r2SCAN gives Ca<sub>3</sub>Sc<sub>2</sub>O<sub>7</sub> [I4/mmm, No. 139] a formation enthalpy of -2.96 eV per atom.

LAK gives WAl<sub>2</sub> [P6<sub>4</sub>22, No. 181] (under 2 GPa pressure) a calculated energy band gap of 0.00 eV.